{"formula": "InS2", "sg": "P-3m1", "xc": "HISS", "calculated bandgap energy [eV]": 0.0}